Simulation summary

Crystal	Space group	Functional	Magnetic moment per atom [μB per atom]
SnS2	Fd-3m	HSE06 hybrid DFT	0.00
As2TeS2	C2/m	rev-vdW-DF2	0.00